the gas-phase reaction SiCl(CH3)3 → SiCl(CH3)2 + CH3 was studied in r2SCAN-D4//PBE0-D3(BJ) (remark: not checked against measurements), where its enthalpy of reaction at 298 K equals 358.8 kJ/mol.

Si(CH3)3(OC(CH3)(CHC(CH3)(O)))* dissociation to CH3* + Si(CH3)2(OC(CH3)(CHC(CH3)(O)))* on the (110) facet of molybdenum was studied in optB88-vdW//rev-vdW-DF2 (remark: the same calculation in rev-vdW-DF2 missed its lab check; it probably has a faster way to split; only an estimate, as no saddle converged), where its Ea from the adsorbed reactant equals 0.33 eV and its saddle-point energy with respect to the gaseous reactant equals -3.07 eV.

Within transition-state theory on rev-vdW-DF2//r2SCAN+rVV10, the reaction OH* + H2 → H* + H2O on TiN(111), with a full layer of O in the places of the next N, and H on one O in three (0.93 nm² cell, gas at 10 Pa) (remark: not checked against measurements) is found to have an Arrhenius activation energy for desorption of the gaseous product at 250 °C of 0.49 eV and a common logarithm of k_des in s⁻¹ for the volatile product at 250 °C of 10.8.

Interstitial C diffusion in tantalum nitride (space group P-6m2) (at rest C takes a site of N and pushes that atom out, at the highest saddle for diffusion within the (001) plane, C next to 3 N and 6 Ta) was studied in DFT (r2SCAN), where its net Bader charge of carbon equals -1.12 e and its C Bader volume equals 8.2 Å³.

Within r2SCAN+rVV10 with HSE06 band edges, interstitial Fe in GeAsSe (space group Pnna) (remark: a lower state may be missing; less sure for a partly filled d or f shell) is found to have a (+2/+1) thermodynamic transition level above the valence band edge of 0.74 eV, a (+2/+1) thermodynamic transition level below the conduction band edge of 1.53 eV, a (+1/0) thermodynamic transition level above the valence band edge of 1.53 eV, a (+1/0) thermodynamic transition level below the conduction band edge of 0.73 eV, a (0/−1) thermodynamic transition level above the valence band edge of 2.17 eV and a (0/−1) thermodynamic transition level below the conduction band edge of 0.10 eV.

Within ωB97M-V//r2SCAN+rVV10, the reaction BuSH → SBu* + H* (by S-H scission, opening one of the surface's Si-Si bonds; BuSH = butanethiol) on 2×1 reconstruction of Si(100) with one OH and one H coadsorbed on each dimer and OH at the same end of every dimer in a row (simulation cell cross-section 1.18 nm²) (remark: not checked against measurements) is found to have an energy change from isolated reactants to adsorbed products, surface annealed of -0.47 eV.

Within transition-state theory on r2SCAN+rVV10, the reaction Si-O + H2O → Si-OH + H-O of one molecule with one Si-O bond in La2Si2O7 (amorphous) (for cleavage of an individual 1.59 Å Si–O bond chosen for a low-lying transition state, target Si bearing 4 O, departing O shared by 1 Si and 2 La at 105° and 141° to that bond) (remark: not checked against measurements; a learned potential made the glass; other bonds change too; the search is unsure in glasses with a metal; includes the molecule's move from another atom, where it may react more easily; rough, as the saddle's unstable mode wasn't resolved; the attacked bond doesn't fully break; a higher saddle may lie on the way; no tunnelling or back reaction) is found to have a common logarithm of the rate constant in s⁻¹ at T = 400 °C, given a molecule neighboring the bond of 7.3 and a common logarithm of the rate constant in s⁻¹ at T = 900 °C, given a molecule neighboring the bond of 9.8.

Within r2SCAN+rVV10, polar orthorhombic (Pca21) HfO2 with Gd on 3.12% of the cation sites and Ta on 3.12% of the cation sites (stress-free, one quasi-random Hf30GdTaO64 cell, single domain, axis 1 the long one and 3 along the polarization as counted from fluorite) is found to have a frozen-ion piezoelectric constant e33 of 0.62 C m⁻², an ionic contribution to the piezoelectric coefficient e33 of -2.07 C m⁻² and an elastic constant C33 without internal-strain relaxation of 452 GPa.

The F_i–Al_Ga complex in IGZO (space group P2/m) (Ga and Zn ordered in rows, charge 0, spin 1/2, about C1 symmetry, nucleus: Zn with 5 O at 1.96 to 2.20 Å, 2.2 Å from the atom with the most spin) was studied in DD-PBE0 on HSE06 geometries (remark: the isotropic part lacks core polarization), where its ⁶⁷Zn Fermi contact parameter a equals -20.5 MHz and its Zn-67 anisotropic HFCC A_dip (A∥ = A_iso + 2A_dip) equals 1.14 MHz.

Within transition-state theory on optB88-vdW//r2SCAN+rVV10, tetrakis(tert-butoxo)hafnium adsorbed on a full inhibitor layer of acetylacetone (enol) (bound by Hacac → C5H7O2* + ½ H2; 2.7 per nm²) on bare W(110) (1.48 nm² cell) (remark: not checked against measurements; with estimated vibrations) is found to have a log10[k_des,mol (s⁻¹)] at 150 °C of 8.7, a log10[k_des,mol (s⁻¹)] at 250 °C of 11.0 and a log10[k_des,mol (s⁻¹)] at 350 °C of 12.6.

Within HSE06 band edges on the r2SCAN+rVV10 line-up, a short-circuited capacitor of orthorhombic Pca2_1 HfO2(001) with TaN(001) electrodes (monodomain film of 8 cation layers, rocksalt TaN electrodes strained to the film lattice, sharp interfaces, P relative to cubic fluorite) (remark: this method missed its lab check; the electrode is strained by up to 6.4%; an electrode reconstructed) is found to have an electron SBH at the interface on the tail side of the polarization vector of 2.22 eV, a Schottky barrier for electrons ΦBn (P toward the contact) of 1.48 eV, a p-type SBH (polarization away from the interface) of 3.88 eV and a depth of the valence-band maximum below the electrode Fermi level (P toward the interface) of 4.63 eV.

the gas-phase dissociative ionization e⁻ + ZrCl4(SMe2) → ZrCl3(SMe2) + Cl⁺ + 2 e⁻ was studied in PBE0-D3(BJ)//ωB97X-D3(BJ) (remark: not checked against measurements), where its thermodynamic threshold (T = 0 K) equals 17.64 eV.

gaseous TaF2 (name: tantalum difluoride) was studied in ωB97M-V without VV10//ωB97X-D3(BJ) (remark: not checked against measurements; a ground state's spin is unsure), where its mean static electronic polarizability ⟨α⟩ equals 7.60 Å³.

the gas-phase dissociation Ti(NEt2)2 → Ti(NEt2) + NEt2 was studied in PBE0-D3(BJ)//ωB97X-D3(BJ) (remark: not checked against measurements; a ground state's spin is unsure), where its BDE(0 K) equals 3.42 eV.

Within r2SCAN on geometries relaxed in each spin, gaseous Fe(thd)3 (from the crystal with space group C2/c, 4 formula units per primitive cell, hypothetical packing copied from the Sc analogue, an ordered model of a disordered crystal) is found to have an energy of the S = 1/2 state relative to the S = 5/2 state of 20 kJ/mol and an energy of the S = 3/2 state relative to the S = 5/2 state of 61 kJ/mol.

a rutile TiO2/ZrO2 (101) superlattice (monoclinic Pc, 1:1 cation planes per period, zero-stress geometry, ideal rutile frame) was studied in DFT (PBEsol) (remark: not checked against measurements), where its lattice parameter a equals 4.713 Å, its cell parameter along the b axis equals 4.748 Å, its c lattice parameter equals 3.103 Å, its V/f.u. equals 34.72 Å³ and its greatest deviation of any interaxial angle from 90° equals 0.4 degrees.

Within HSE06 on r2SCAN+rVV10 geometries, polar orthorhombic (Pca21) Hf0.5Zr0.5O2 with C on 12.5% of the cation sites (stress-free, one quasi-random Hf14Zr14C4O64 cell) (remark: not checked against measurements) is found to have a calculated band gap (counting any defect levels) of 4.9 eV.

Within DFT (r2SCAN), a substrate-free layer, 1.22 nm thick, parallel to the (100) plane of AlPt (space group P2_13) (10 atomic planes, Al/Pt-terminated top and bottom, each cut 0.92 Å above the next Al/Pt plane, 300 K, J ∥ lower-σ in-plane <100> axis) (remark: not checked against measurements) is found to have a ballistic conductance per unit width at E − EF = -0.2 eV of 4.74 G₀/nm, a ballistic conductance per unit width at E − EF = -0.1 eV of 4.69 G₀/nm, a ballistic conductance per unit width at E − EF = +0.1 eV of 5.57 G₀/nm and a ballistic conductance per unit width at E − EF = +0.2 eV of 5.38 G₀/nm.

Within r2SCAN with HSE06 band edges + a hydrogenic model with r2SCAN's band mass, Zr_Ga in α-gallium nitride (dopant-favourable growth limit, (Δμ_Zr, Δμ_Ga) = (-2.61, 0) eV with respect to the elements) (remark: not checked against measurements) is found to have a formation energy (charge 0, Fermi level at VBM) of 2.30 eV.

Within hybrid DFT (HSE06), Au_Si in α-silicon nitride (space group P31c) (6c site, 4-fold coordinated by nitrogen, average site–N distance 1.74 Å) (remark: the carriers may be the host's own; a charge may not be stable) is found to have a most positive stable charge of 3 e.

The reaction O-MoCl3(OH)* + H2O → O-MoCl2(OH)2* + HCl (co-reactant's ligand exchange; following O-H* + MoCl5 → O-MoCl4* + HCl and then O-MoCl4* + H2O → O-MoCl3(OH)* + HCl; the grafted Mo is bonded to one O of the surface) on α-cristobalite SiO2(101) with 4.9 single silanols per nm² (1.63 nm² cell) was studied in transition-state theory on HSE06-D3(BJ)//r2SCAN+rVV10 with a CCSD(T) cluster correction (remark: r2SCAN+rVV10 missed its lab check on barriers; the products lie above the transition state), where its log₁₀ of the first-order rate constant for reaction from the adsorbed state, in s⁻¹, at 400 °C equals 4.9.

A substrate-free layer, 1.05 nm thick, parallel to the (110) plane of ruthenium aluminide (space group Pm-3m) (5 layers of atoms, upper face decorated with ordered nitrogen adatoms at an areal density of 7.9 nm⁻²) was studied in PBEsol on rescaled r2SCAN geometries (remark: this method missed its lab check on elements' work functions), where its (Φ_top + Φ_bottom)/2 equals 5.24 eV.

single Mo atom on freestanding pristine monolayer PtS2 in the 1T phase was studied in HSE06+rVV10 on r2SCAN+rVV10 geometries (remark: not checked against measurements), where its trans-sheet penetration energy barrier measured from the deepest adsorption or binding site equals 2.32 eV.

Within r2SCAN + Boltzmann transport, Al-terminated θ-CuAl2(001) with one adsorbed O atom per cell (144 Å² surface cell) (remark: this method missed its lab check on pure metals) is found to have a 1 − p, with p the Fuchs specularity parameter (0 for specular reflection) of 0.324, a dρ/d(1/t) per surface in the thick-film limit of 6.44 μΩ cm nm, a diffuse-scattering cross-section of a single defect of 20.1 Å² and a Δ(ρd) at 1 defect/nm², relative to the clean surface of 4.01 μΩ cm nm.

trisilylamine adsorbed on Ru(0001), with a full layer of H in fcc hollows (molecular adsorbate, areal density 0.99 nm⁻²) was studied in r2SCAN+rVV10, where its shortest nonbonded H···Ru distance between adsorbate H and surface Ru equals 3.36 Å.

The reaction HBr(g) → HBr(surface, split or whole) on initially clean monoclinic ZrO2(-111) with 5.3 HBr per nm² adsorbed (1.33 nm^2 surface supercell) was studied in HSE06//r2SCAN+rVV10 (remark: not checked against measurements; a rebuilt layer, which a real surface needn't reach), where its integral reaction energy at this coverage, averaged from zero coverage equals -1.39 eV and its mean reaction energy between 3.0 nm⁻² and this coverage equals -1.01 eV.

Within DFT (r2SCAN), an O atom (bonded to 3 Ga; 3.53 Å from the defect) at an O vacancy holding one H (charge -1; as H on metal; the missing O was bonded to 1 In and 2 Ga; nearest metals Ga at 1.4 Å, In at 1.9 Å, Ga at 2.1 Å, In at 3.4 Å and Ga at 3.5 Å) in amorphous In-Ga-Zn-O (In:Ga:Zn = 1:4:1) (remark: not checked against measurements; a learned potential made the glass; metals trap two of the electrons, and in HSE06 such forms are almost never as stable as charge +1; without the cell's charged background, about 0.2 eV higher per unit of positive charge; with the core hole its sign may differ) is found to have an initial-state O 1s binding energy relative to the average for oxygen in the defect-free film of 0.05 eV and an initial-state ΔBE(O 1s) vs. the same atom without the defect of -0.10 eV.

Within DFT (r2SCAN), W migration by the vacancy mechanism in Al (space group Fm-3m) (path: the lowest for long-range travel, on Al's site, paired with a vacancy of Al) (remark: the same calculation in PBEsol missed its lab check) is found to have a ΔVm (> 0 if the migration barrier rises under compression) of 1.6 Å³, a lowest slope of migration energy vs. tensile biaxial strain in the (111) plane among hop orientations of -47 meV/%, a maximum ∂Em/∂ε_biax over orientations, (111) plane, tensile strain positive of 24 meV/%, a min. dE_m/dε over orientations (uniaxial stress ∥ [100], tensile ε > 0) of -87 meV/% and a maximum strain derivative of the migration barrier over orientations, uniaxial stress along [100] (tensile strain positive) of 39 meV/%.

the gas-phase reaction In(iPr-amd)3 → In(iPr-amd)2 + iPr-amd (iPr-amd: N,N'-diisopropylacetamidinato) was studied in r2SCAN-D4//PBE0-D3(BJ) (remark: not checked against measurements), where its bond dissociation energy at 298 K (as an enthalpy) equals 316.7 kJ/mol.

dangling bond on a germanium atom with two Ge and one O nearest neighbors, in the vicinity of the SiO2/Ge(001) interface (0.6 Å into the Ge from interface 1, total charge +1, reaction: Ge-H + H on an anion → bare Ge + H2) was studied in DFT (r2SCAN) (remark: one path at one site in one model; a route with other bond changes is lower; only H's modes are counted, with one too many at the saddle; not checked against measurements), where its forward-barrier shift from zero-point motion with hydrogen equals -0.100 eV, its ΔZPE of the forward barrier for D equals -0.071 eV, its ΔE_ZPE,rev (H) equals -0.010 eV, its ΔZPE of the reverse barrier with deuterium equals -0.007 eV, its change in reaction energy due to zero-point energy, for hydrogen equals -0.090 eV and its ΔE_ZPE (reaction, D) equals -0.063 eV.

N on O's site in HfZrO4 (space group Pc) (polar orthorhombic phase, Hf and Zr in alternate (001) planes, charge 0, spin 1/2, on the O site with 2 Hf and 1 Zr at a mean 2.11 Å, about C1 symmetry, nucleus: Hf with 6 O at 2.04 to 2.24 Å and 1 N at 2.18 Å, 2.18 Å from the atom with the most spin) was studied in DD-PBE0 on HSE06 geometries (remark: this charge is never the stable one; the isotropic part lacks core polarization), where its Hf-177 isotropic HFCC equals -17.7 MHz and its ¹⁷⁷Hf dipolar HFC A_dip (A∥ = A_iso + 2A_dip) equals -0.66 MHz.

A vacancy of O in monoclinic HfO2 (space group P21/c) (charge -1, spin 1/2, on the O site with 4 Hf at a mean 2.20 Å, about C1 symmetry, nucleus: Hf with 6 O at 2.02 to 2.29 Å, 3.27 Å from the atom with the most spin) was studied in PBEsol on HSE06 geometries, where its site spin magnetisation (Voronoi-cell integration) equals 0.107 electrons.